Calculated properties

With r2SCAN, we obtain for K3Tm(PO4)2 (space group No. 11) (at 300 K) a 50% quantile of the κ_L-weighted phonon frequency distribution for a 100 nm grain size of 55 cm-1 and a 90% quantile of the κ_L-weighted phonon frequency distribution for a 100 nm grain size of 210 cm-1.
Calculations on InS (space group No. 166) (at 600 K) with r²SCAN+rVV10 yield a 50% quantile of the κ_L-weighted phonon frequency distribution for a 100 nm grain size of 60 cm-1 and a 90% quantile of the κ_L-weighted phonon frequency distribution for a 100 nm grain size of 100 cm-1.
With r2SCAN, we obtain for Cd2OSe (space group No. 36) (at 300 K) a 50% quantile of the κ_L-weighted phonon frequency distribution for a 100 nm grain size of 46 cm-1 and a 90% quantile of the κ_L-weighted phonon frequency distribution for a 100 nm grain size of 156 cm-1.
Calculations on MgNiSiO4 (space group Pnma) (at 600 K) with r²SCAN+U yield a 50% quantile of the κ_L-weighted phonon frequency distribution for a 100 nm grain size of 115 cm-1 and a 90% quantile of the κ_L-weighted phonon frequency distribution for a 100 nm grain size of 314 cm-1.
Calculations on CaV(BO3)2 (space group P-1) (at 300 K) with r²SCAN+U yield a 50% quantile of the κ_L-weighted phonon frequency distribution for a 100 nm grain size of 120 cm-1 and a 90% quantile of the κ_L-weighted phonon frequency distribution for a 100 nm grain size of 279 cm-1.
Calculations on InAl2N3 (space group No. 36) (at 600 K) with r2SCAN yield a 50% quantile of the κ_L-weighted phonon frequency distribution for a 100 nm grain size of 115 cm-1 and a 90% quantile of the κ_L-weighted phonon frequency distribution for a 100 nm grain size of 378 cm-1.
With r²SCAN+rVV10, we obtain for Ba2Sr2P2O (space group I4/mmm) (at 300 K) a 50% quantile of the κ_L-weighted phonon frequency distribution for a 100 nm grain size of 62 cm-1 and a 90% quantile of the κ_L-weighted phonon frequency distribution for a 100 nm grain size of 270 cm-1.
With r2SCAN, we obtain for AgAuTeS3 (space group No. 11) (at 300 K) a 50% quantile of the κ_L-weighted phonon frequency distribution for a 100 nm grain size of 31 cm-1 and a 90% quantile of the κ_L-weighted phonon frequency distribution for a 100 nm grain size of 92 cm-1.
With r2SCAN, we obtain for In2S3 (space group No. 148) (at 300 K) a 50% quantile of the κ_L-weighted phonon frequency distribution for a 100 nm grain size of 46 cm-1 and a 90% quantile of the κ_L-weighted phonon frequency distribution for a 100 nm grain size of 126 cm-1.
With r2SCAN, we obtain for PdGeF6 (space group No. 148) (at 600 K) a 50% quantile of the κ_L-weighted phonon frequency distribution for a 100 nm grain size of 53 cm-1 and a 90% quantile of the κ_L-weighted phonon frequency distribution for a 100 nm grain size of 133 cm-1.
Calculations on ordered Cs0.75Na0.25Pb (space group No. 63) (at 300 K) with r2SCAN yield a 50% quantile of the κ_L-weighted phonon frequency distribution for a 100 nm grain size of 15 cm-1 and a 90% quantile of the κ_L-weighted phonon frequency distribution for a 100 nm grain size of 47 cm-1.
Calculations on Al2SnTe (space group No. 122) (at 300 K) with r²SCAN+rVV10 yield a 50% quantile of the κ_L-weighted phonon frequency distribution for a 100 nm grain size of 62 cm-1 and a 90% quantile of the κ_L-weighted phonon frequency distribution for a 100 nm grain size of 97 cm-1.
With r2SCAN, we obtain for CaHfV2O8 (space group I-4m2) (at 300 K) a 50% quantile of the κ_L-weighted phonon frequency distribution for a 100 nm grain size of 79 cm-1 and a 90% quantile of the κ_L-weighted phonon frequency distribution for a 100 nm grain size of 285 cm-1.
Calculations on ordered Mg0.4Cd0.6Te0.2S0.8 (space group No. 119) (at 300 K) with r²SCAN+rVV10 yield a 50% quantile of the κ_L-weighted phonon frequency distribution for a 100 nm grain size of 59 cm-1 and a 90% quantile of the κ_L-weighted phonon frequency distribution for a 100 nm grain size of 165 cm-1.
With r2SCAN, we obtain for Cu3TaSe2S2 (space group No. 35) (at 300 K) a 50% quantile of the κ_L-weighted phonon frequency distribution for a 100 nm grain size of 49 cm-1 and a 90% quantile of the κ_L-weighted phonon frequency distribution for a 100 nm grain size of 73 cm-1.
Calculations on ErBi2O4Cl (space group No. 123) (at 300 K) with r2SCAN yield a 50% quantile of the κ_L-weighted phonon frequency distribution for a 100 nm grain size of 74 cm-1 and a 90% quantile of the κ_L-weighted phonon frequency distribution for a 100 nm grain size of 335 cm-1.
With r²SCAN+rVV10, we obtain for In2AlSb3 (space group I-4m2) (at 600 K) a 50% quantile of the κ_L-weighted phonon frequency distribution for a 100 nm grain size of 43 cm-1 and a 90% quantile of the κ_L-weighted phonon frequency distribution for a 100 nm grain size of 104 cm-1.
Calculations on ordered Cd0.5Zn0.5SiAs2 (space group No. 82) (at 600 K) with r2SCAN yield a 50% quantile of the κ_L-weighted phonon frequency distribution for a 100 nm grain size of 53 cm-1 and a 90% quantile of the κ_L-weighted phonon frequency distribution for a 100 nm grain size of 143 cm-1.
With r²SCAN+U, we obtain for ZnCoTeO6 (space group No. 163) (at 300 K) a 50% quantile of the κ_L-weighted phonon frequency distribution for a 100 nm grain size of 92 cm-1 and a 90% quantile of the κ_L-weighted phonon frequency distribution for a 100 nm grain size of 275 cm-1.
Calculations on MgB2O4 (space group No. 15) (at 300 K) with r2SCAN yield a 50% quantile of the κ_L-weighted phonon frequency distribution for a 100 nm grain size of 189 cm-1 and a 90% quantile of the κ_L-weighted phonon frequency distribution for a 100 nm grain size of 469 cm-1.
With r²SCAN+U, we obtain for MnGa2O4 (space group No. 82) (at 300 K) a 50% quantile of the κ_L-weighted phonon frequency distribution for a 100 nm grain size of 80 cm-1 and a 90% quantile of the κ_L-weighted phonon frequency distribution for a 100 nm grain size of 173 cm-1.
Calculations on Mg2VN3 (space group Cmc21) (at 600 K) with r2SCAN yield a 50% quantile of the κ_L-weighted phonon frequency distribution for a 100 nm grain size of 151 cm-1 and a 90% quantile of the κ_L-weighted phonon frequency distribution for a 100 nm grain size of 313 cm-1.
Calculations on double perovskite Ba2InNbO6 (at 300 K) with r2SCAN yield a 50% quantile of the κ_L-weighted phonon frequency distribution for a 100 nm grain size of 131 cm-1 and a 90% quantile of the κ_L-weighted phonon frequency distribution for a 100 nm grain size of 255 cm-1.
With r2SCAN, we obtain for Y3CuSnS7 (space group P63) (at 600 K) a 50% quantile of the κ_L-weighted phonon frequency distribution for a 100 nm grain size of 40 cm-1 and a 90% quantile of the κ_L-weighted phonon frequency distribution for a 100 nm grain size of 126 cm-1.